Simulation summary

Within MACE-MPA-0+D3(BJ) (machine-learned potential), monoclinic Cd4SSeTe2 (Cm) is found to have a formation energy of -0.46 eV/atom.
LaBi2GaBr3 (P4/mmm) was studied in PBEsol, where its formation energy equals -0.68 eV/atom.
Within PBE, orthorhombic PtNiGeSi (Pmc2_1) (remark: doubtful: it includes the strain energy of another functional's geometry) is found to have a formation energy of -0.40 eV/atom.
Y2O3 (R-3c) was studied in PW91 (remark: doubtful: it includes the strain energy of another functional's geometry), where its formation energy equals -3.62 eV/atom. Measurements on Y2O3 (cubic, Ia-3) find a formation enthalpy of -1905 kJ/mol (298 K).
petedunnite (CaZnSi2O6) (C2/c) was studied in PBEsol, where its formation energy equals -2.71 eV/atom.
Within SevenNet-l3i5 (machine-learned potential), tetragonal Ba3SrAl2Nb2O12 (I4mm) is found to have a formation energy of -2.84 eV/atom.
An atomically thin sheet of ZnHgTi2O4Cl4 was studied in PBE, where its formation energy equals -1.76 eV/atom.
Within r²SCAN+D3(BJ)-ATM, orthorhombic Al2In2P2AsSb (Pmm2) is found to have a formation energy of -0.40 eV/atom.
wurtzite AlN (P63mc) was studied in PBE (remark: doubtful: it includes the strain energy of another functional's geometry), where its formation energy equals -1.46 eV/atom. In the lab, it shows a formation enthalpy of -76.5 kcal/mol (298 K).
Hf6FeSb2 (P-62m) was studied in MACE-MPA-0 (machine-learned potential), where its formation energy equals -0.45 eV/atom.
Within PBEsol, B1 MgSe is found to have a formation energy of -1.27 eV/atom. Experiment gives it a formation enthalpy of -272 kJ/mol (NaCl type (B1), 298 K).
Within PBE, orthorhombic Li4GeO4 (Cmcm) is found to have a formation energy of -2.02 eV/atom.
Within PBEsol, B20 NiSi (P213) (remark: doubtful: it includes the strain energy of another functional's geometry) is found to have a formation energy of -0.48 eV/atom. When NiSi (Pnma) is measured, the formation enthalpy is -20.6 kcal/mol (298 K).
Within PBEsol, VSnH (P-6m2) is found to have a formation energy of -0.07 eV/atom.
trigonal InGaBi2 (P3m1) was studied in PET-OMAD-S (machine-learned potential), where its formation energy equals 0.07 eV/atom.
Within PBE, orthorhombic ZrTi7N4 (Amm2) is found to have a formation energy of -1.28 eV/atom.